First-principles data

Zn diffusion along the coincidence interface of Ru(0001) with O-terminated α-quartz SiO2(0001), matched at 13:4 surface cells, rotated by 13.9°, SiO2 strained by -0.9% and -0.9% / r2SCAN (remark: this method missed its lab check; an idealized interface) / energy of the substitutional Zn above the most stable state of Zn there 0.21 eV / energy of the pair of substitutional Zn and a vacancy on Ru sites above the most stable state of Zn there 0.45 eV